First-principles data

Q: What does r2SCAN give for a (110) slab of AlW3 [Pm-3n]?
A: The γ_surf is 3.22 J/m^2.

Task: estimate the r2SCAN+rVV10 result for a (10-11) slab of Ba4NiO6 [R-3c] (spin-unpolarized).
Answer: γ_surf 1.00 J/m^2

Q: What does PBEsol give for the (10-11) surface of La3Mg3Ni2Al [P-62m] (no spin)?
A: The γ_surf is 0.94 J/m^2.

Q: What does r2SCAN give for a (111) slab of Cu3TaTe4 (copper tantalum telluride) [P-43m] (remark: may be polar)?
A: The γ_surf is 0.60 J/m^2.

Q: What does r2SCAN give for a (11-22) slab of NO2TaTi2 [P3121]?
A: The γ_surf is 2.30 J/m^2.

Task: estimate the r2SCAN+rVV10 result for a (1-11) slab of Bi15F32O8Tl [P1].
Answer: γ_surf 0.50 J/m^2

Q: What does r2SCAN give for a (010) slab of SSc2Se2 [C2/m]?
A: The γ_surf is 0.47 J/m^2.

Task: estimate the r2SCAN result for a (110) slab of CuGaNi2Zn2 [P4/mmm] (spin-unpolarized).
Answer: γ_surf 1.44 J/m^2

Q: What does r2SCAN give for a (10-14) slab of Sc2O3 (scandium oxide) [R-3c]?
A: The γ_surf is 1.66 J/m^2.

Q: What does r2SCAN give for a (10-1) slab of ordered Zn2Ga0.5Al2.5S6 [P1]?
A: The γ_surf is 0.61 J/m^2.

Task: estimate the r2SCAN result for a (001) slab of BiNbO5 [Cc] (remark: may be polar).
Answer: γ_surf 0.75 J/m^2

Q: What does PBEsol give for a (041) slab of GeSiZr [Cmcm]?
A: The γ_surf is 1.58 J/m^2.

Task: estimate the r2SCAN result for a (11-3) slab of perovskite BiO3Sr.
Answer: γ_surf 0.71 J/m^2

Q: What does r2SCAN+rVV10 give for a (211) slab of chalcopyrite silver gallium sulfide?
A: The γ_surf is 0.71 J/m^2.

Q: What does r2SCAN give for a (010) slab of GaMn [Pnma]?
A: The γ_surf is 1.01 J/m^2.

Q: What does r2SCAN give for a (001) slab of HfI18Mg3Sn4 [C2]?
A: The γ_surf is 0.02 J/m^2.

Task: estimate the r2SCAN+rVV10 result for a (210) slab of Ac3BiO [Pm-3m] (remark: perhaps lowered by a distortion).
Answer: γ_surf 0.68 J/m^2

Task: estimate the r2SCAN+U result for a (10-1) slab of Cr5Mn2O12Sb [P-1].
Answer: γ_surf 1.36 J/m^2

Q: What does r2SCAN give for a (21-30) slab of PtTa4Zn2 [P6/mmm]?
A: The γ_surf is 2.54 J/m^2.

Task: estimate the r2SCAN result for a (111) slab of Hf6La2N15Y5 [Cm].
Answer: γ_surf 1.81 J/m^2

Q: What does r2SCAN give for the (112) surface of K3Gd(BO3)2 [Pnma]?
A: The γ_surf is 0.74 J/m^2.

Q: What does r2SCAN+rVV10 give for the (100) surface of BaCa2Ru2O7 [Cmc21]?
A: The γ_surf is 1.11 J/m^2.

Task: estimate the r2SCAN result for a (100) slab of Cu2SeSiTe2 [Cmc21].
Answer: γ_surf 0.20 J/m^2

Q: What does r2SCAN+rVV10 give for a (111) slab of CsCl-type LuPd?
A: The γ_surf is 1.61 J/m^2.

Task: estimate the r2SCAN result for a (010) slab of Au11Cu2K3 [Immm].
Answer: γ_surf 0.34 J/m^2

Q: What does r2SCAN give for the (110) surface of KNa7 [Fm-3m]?
A: The γ_surf is 0.20 J/m^2.

Q: What does r2SCAN give for a (001) slab of F3Ga15H2K15NO28 [P1]?
A: The γ_surf is 0.60 J/m^2.

Q: What does r2SCAN give for a (310) slab of Ca3LaO4 [Pm-3m]?
A: The γ_surf is 0.82 J/m^2.

Task: estimate the r2SCAN result for a (012) slab of AuCsTe [Pmma].
Answer: γ_surf 0.18 J/m^2

Q: What does r2SCAN give for a (111) slab of HfTa [Cmmm]?
A: The γ_surf is 1.88 J/m^2.

Q: What does r2SCAN give for a (001) slab of IrZr [Pnma]?
A: The γ_surf is 1.85 J/m^2.

Task: estimate the r2SCAN result for a (100) slab of BiGa2S4 [P4/nnc].
Answer: γ_surf 0.27 J/m^2